Calculated properties

second transition state in the aqueous cleavage of the Si-N bond of Si(NH2)2-NH in the ring Si(NH2)2NH(SiH2NH)2 (a cluster model of silicon nitride) by water, 3 further explicit waters, in pure water, associative path; at this point: H transfer by ωB97M-V/SMD//B3LYP-D4 → Wiberg bond index of the Si–N bond to the leaving group 0.52, intrinsic atomic orbital partial charge on the central silicon atom 1.73 e, net atomic charge of the leaving N from IAO population analysis -1.05 e
fourth transition state in the aqueous cleavage of the Si-N bond of Si(NH2)3-NHSi(CH3)3 (a cluster model of SiCN) by acid hydrolysis with H3O⁺, 3 further explicit waters, etchant at 1 mol/L, associative path; at this point: H transfer by ωB97M-V/SMD//B3LYP-D4 → Wiberg bond index of the Si–N bond to the leaving group 0.59, intrinsic atomic orbital partial charge on the central silicon atom 1.75 e, net atomic charge of the leaving N from IAO population analysis -1.01 e
second transition state for cleavage of the Si-N bond in the silicon nitride cluster model Si(NHSiH3)(NH2)2-NH2 by aqueous OH⁻, 3 further explicit waters, etchant at 1 mol/L, associative path; at this point: H transfer by ωB97M-V/SMD//B3LYP-D4 → Wiberg bond index of the Si–N bond to the leaving group 0.52, intrinsic atomic orbital partial charge on the central silicon atom 1.70 e, net atomic charge of the leaving N from IAO population analysis -0.90 e
the third transition state in the aqueous cleavage of the Si-N bond of Si(NH2)2-NH in the ring Si(NH2)2NH(SiH2NH)2 (a cluster model of silicon nitride) by HF2⁻, 3 further explicit waters, etchant at 1 mol/L, associative path; at this point: H transfer by ωB97M-V/SMD//B3LYP-D4 → Wiberg bond index of the Si–N bond to the leaving group 0.42, intrinsic atomic orbital partial charge on the central silicon atom 1.77 e, net atomic charge of the leaving N from IAO population analysis -0.98 e